Calculated properties

Formula  Space group  System  Functional  Remark  Result
AuRhLa3  -  slab model of the (110) surface, ~12 Å thick, indexed on the ordered crystal's axes, outermost La replaced by Y  DFT-PBEsol  -  mean distance to the closest neighbouring atom 2.783 Å; separation of the outermost nuclei along the surface normal 9.825 Å; nearest-neighbour separation between a substitutional atom and the host film 2.644 Å
Ag2LiRbBr4  I222, no. 23  -  DD-RSH-CAM  -  calculated largest eigenvalue gap in the neighborhood of the Fermi level 4.204 eV; calculated ε(lowest unoccupied) − ε(highest occupied) 4.204 eV
W2Ta2S7Te  P1, no. 1  point defect Nb(Ta) (4-fold site), 1 out of 4  r²SCAN+D3(BJ)  -  density of states N(E) averaged over approximately EF ± 0.4 eV 0.438 states/eV per atom
BaSb2P  C2/m  neutral Sb-on-P antisite, 32-atom cell  DFT-HSE06  -  calculated largest eigenvalue gap in the neighborhood of the Fermi level 0.327 eV; calculated ε(lowest unoccupied) − ε(highest occupied) 0.327 eV
LaIrAl  -  (010) film, about 8 Å thick (on the ordered crystal's own axes), with In for the outermost Al  DFT-HSE06  -  work function φ 3.39 eV
Sn2CdMg3O8  Imm2, no. 44  neutral point defect Cd(Mg) (6-fold site), pure-element reservoirs, 28-atom supercell  optB88-vdW  doubtful: it includes the strain energy of another functional's geometry  ΔEf 4.41 eV
ordered Sc0.75Ga0.25N(010) surface  C2/m, no. 12  4.7-Å-thick slab  DFT-PBEsol  -  ionization energy 3.65 eV
MnSr3N3  P63/m, no. 176  -  DFT-r2SCAN  -  density of states N(E) averaged over approximately EF ± 0.4 eV 0.353 states/eV per atom; spin polarization P close to the Fermi level 77.86 %; largest atomic spin magnetic moment 1.382 μ_B
niobium oxydibromide  -  point defect In(Nb) in a sheet, 1 out of 8  DFT-HSE06  -  conduction band minimum below the vacuum level 5.10 eV
Zn3MgSe2TeS  Cm, no. 8  -  DFT-r2SCAN  -  G_VRH 25.66 GPa; Hill-averaged Young's modulus 67.20 GPa; ω_max(Γ) of the simulation cell 332.7 1/cm; mixing energy relative to MgZn3Se2Te2 and MgZn3Se2S2 in the Cmm2 structure 16.29 meV/atom; Poisson's ratio (Voigt–Reuss–Hill average) 0.309; longitudinal sound velocity vl (polycrystalline) 4.475 km s⁻¹
Al3InSe10  P1  -  PET-MAD-S 1.6+D3(BJ) (machine-learned potential)  -  B0 20 GPa
AlGa5P4As2(010) surface  Cm, no. 8  11.7-Å-thick slab  DFT (LDA)  -  ionization energy 5.44 eV
FeRhCo2  I-4m2  (100) surface, 3.6 Å film  r²SCAN+rVV10  -  magnetic moment per atom 2.09 μB/atom
Fe3VZn2O8  R-3m, no. 166  point defect S(O) (next to 3 Fe and 1 Zn), 1 out of 16  DFT-PBEsol  -  unit-cell edge length a 5.881 Å; length of lattice vector c 14.98 Å; average distance from the dopant site to its 4 nearest neighbors 2.223 Å; change in cell volume per atom 2.266 %
Pt5Ta  Cmmm, no. 65  -  EV93  -  density of states N(E) averaged over approximately EF ± 0.2 eV 0.733 states/eV per atom
W2MoS4Te2  Cm  -  SG4  doubtful: it includes the strain energy of another functional's geometry  heat of formation -0.64 eV per atom